Calculated properties

Task: estimate the RPBE-D3//r2SCAN+rVV10 result for RuCp2 adsorbed on amorphous InGaZnO4 with 6.9 OH per nm² (adsorbed as the whole molecule, 0.86 per square nanometre) (remark: not checked against measurements; one small patch, and a learned potential made the glass; the surface is metastable, as it has a lower form).
Answer: E$_{ads}$ (negative for stable adsorption) -0.93 eV

Task: estimate the optB88-vdW//rev-vdW-DF2 result for an adlayer of atomic F on Si-terminated IrSi(011) (axes b < a < c) (1.57 nm² cell) (remark: not checked against measurements; the surface itself rearranges; may be far too high, as forms that rebuild the surface were set aside).
Answer: adsorbate formation energy averaged over the layer, 7.6 nm⁻², with the chemical potential set by F$_{2}$(g) -3.92 eV

Task: estimate the r2SCAN+rVV10 result for a rocksalt MgO/BeO (110) superlattice (1 + 1 cation layers per period, relaxed at zero stress, P21) (remark: not checked against measurements; the rock-salt cell is probably only metastable).
Answer: O character of the VBM 0.94, fractional contribution of oxygen to the conduction band edge 0.50, fractional contribution of beryllium to the conduction band edge 0.34 and fractional contribution of magnesium to the conduction band edge 0.16

Task: estimate the r2SCAN+rVV10 result for (cyclopentadienyl)tris(dimethylamido)hafnium adsorbed on a full inhibitor layer of trichloro(propyl)silane (bound by Si(nPr)Cl3 + H* → SiC3H7Cl2* + HCl; 2.5 per nm²), less one molecule per cell, on amorphous HfO$_{2}$ surface bearing 6.7 OH groups per nm² (1.19 nm² supercell) (remark: not checked against measurements; one patch of a glass that a learned potential made).
Answer: molecular ΔE$_{ads}$ (negative for binding) -1.07 eV

Task: estimate the r2SCAN meta-GGA result for P on C's site next to interstitial C in 4H-SiC (P63mc) (4H polytype, charge +1, on the C site with 4 Si at 1.89 Å).
Answer: Q_C (Bader, single atom at r = 2.7 Å from the defect centre) -2.71 e, Q_C (Bader, single atom at r = 2.8 Å from the defect centre) -2.74 e, Q_C (Bader, single atom at r = 2.9 Å from the defect centre) -2.75 e, Q_C (Bader, single atom at r = 3.1 Å from the defect centre) -2.73 e, Q_Si (Bader, single atom at r = 3.1 Å from the defect centre) 2.62 e and Q_C (Bader, single atom at r = 3.2 Å from the defect centre) -2.73 e

Task: estimate the transition-state theory on r2SCAN-D4//ωB97M-V result for the gas-phase reaction Ir(EtCp)(cod) + NH3 → Ir(NH2)(cod) + EtCpH (cod: 1,5-cyclooctadiene) (remark: not checked against measurements; the saddle lies below the separated products; a species has a lower, rearranged form; the barrier from the reactants' complex may be much higher).
Answer: base-10 logarithm of the per-molecule reaction rate in s⁻¹ at 200 °C and p(co-reactant) = 100 Pa -13.6, base-10 logarithm of the per-molecule reaction rate in s⁻¹ at 300 °C and p(co-reactant) = 100 Pa -9.5 and base-10 logarithm of the per-molecule reaction rate in s⁻¹ at 400 °C and p(co-reactant) = 100 Pa -6.7

Q: What does r2SCAN+rVV10 give for polar Pca2₁ ZrO$_{2}$ with cation-site fractions of 9.38% Y and 9.38% V (unstressed, one Zr$_{26}$Y$_{3}$V$_{3}$O$_{64}$ special quasi-random structure, single-domain, long axis labelled 1, positive 3 along the polarization relative to the fluorite parent phase) (remark: not checked against measurements; the polar phase is strongly distorted)?
A: The second-order elastic constant C44 is 51 GPa, the second-order elastic constant C55 is 16 GPa and the second-order elastic constant C66 is 59 GPa.

Q: What does r2SCAN+rVV10 give for the removal of one surface atom as GeBr(g) on initially clean Ge(100)-p(2×2) with buckled dimers after adsorption of 6.3 Br atoms per nm² (1.28 nm² surface cell) (remark: not checked against measurements; an upper bound)?
A: The lowest removal energy found among the sites, with any ligands supplied by the surface is 4.80 eV.

Q: What does r2SCAN+rVV10 give for the band of the antisymmetric C-H stretch of CH3 bonded to C (2 modes per cell) at the reacting site before the step Et* + H* → C2H6 (earlier: C2H6 dissociates at a bond to H) on uncovered (0001) face of ruthenium (cell area 1.0 nm²) (remark: such values missed their lab check in r2SCAN+rVV10)?
A: The intensity-weighted band centre (harmonic) is 3075 1/cm, the ν$_{anh}$ (Morse estimate) is 2945 1/cm and the vibrational wavenumber in the harmonic approximation with hydrogen exchanged for deuterium is 2276 1/cm.

Q: What does r2SCAN meta-GGA give for the La$_{\mathrm{Hf}}$ defect in hafnon (hafnium silicate) (charge state -1)?
A: The O Bader charge averaged over 4 atoms located 2.3 Å from the center of the defect is -1.49 e, the O Bader charge averaged over 4 atoms located 2.5 Å from the center of the defect is -1.50 e, the Si Bader charge averaged over 2 atoms located 3.1 Å from the center of the defect is 3.19 e, the Hf Bader charge averaged over 4 atoms located 3.6 Å from the center of the defect is 2.73 e and the Q_Si (Bader, single atom at r = 3.7 Å from the defect centre) is 3.19 e.

Q: What does PBE0-D3(BJ)//ωB97X-D3(BJ) give for the gas-phase DEA reaction CH$_{2}$Cl + e⁻ → CHCl + H⁻ (remark: not checked against measurements; a ground state's spin is unsure)?
A: The thermodynamic threshold (T = 0 K) is 3.92 eV.

Task: estimate the r2SCAN molecular dynamics result for one impact of a neutral 5 eV H atom on a-SiO$_{2}$ surface model carrying 1.4 free OH per square nanometre (incident along the normal, aimed at a point 0.1 Å from the highest Si atom, on a line that passes 1.28 Å from O at the top and 1.96 Å from H 0.1 Å above the top, slab at 0 K) (remark: one trajectory, not a mean; a learned potential made the glass).
Answer: peak recoil kinetic energy of any single H atom in the slab 0.03 eV

Task: estimate the DFT (PBEsol) result for the band of the Si-H stretch of SiH bonded to three N (9 modes per cell) on β-Si3N4(0001) with 6.0 Si-H and 6.0 NH per nm² (1.5 nm² cell) (remark: not checked against measurements).
Answer: surface-normal component of the infrared intensity per cell 260 km/mol

Task: estimate the r2SCAN+rVV10//rev-vdW-DF2 result for the formation of AlH* and Me-amd* from AlH(Me-amd)* on the IrAl(110) surface terminated by aluminum and iridium (Me-amd: N,N'-dimethylacetamidinate) (remark: the same calculation in rev-vdW-DF2 missed its lab check; a bond is so stretched that an adsorbate may be little more than its pieces).
Answer: activation barrier relative to the adsorbed reactant 1.31 eV

Q: What does RPBE ΔSCF on r2SCAN+rVV10 geometries give for a Cl atom (in AlCl2; bonded to Al, and to Rh of the surface) of reacted AlCl3 (split into AlCl2 (on Rh) and Cl (on Rh)) on uncovered (111) face of rhodium (adsorbed at an areal density of 1.01/nm²) (remark: its lab check passed, but had no case like this; other products may be lower)?
A: The binding energy E$_{b}$ of the chlorine 2p3/2 level with respect to the Fermi energy after calibration to one experimental line is 198.57 eV.

Q: What does r2SCAN meta-GGA give for the La$_{\mathrm{In}}$ defect in InAl$_{7}$N$_{8}$ (No. 8) (alloy with an ordered atomic arrangement)?
A: The nearest-neighbour distance d$_{NN}$ of La (neighbour: N), charge +1 is 2.23 Å, the La dopant offset from the lattice site at q = +1 is 0.18 Å, the nearest-neighbour distance d$_{NN}$ of La (neighbour: N), charge 0 is 2.24 Å and the La dopant offset from the lattice site at q = 0 is 0.04 Å.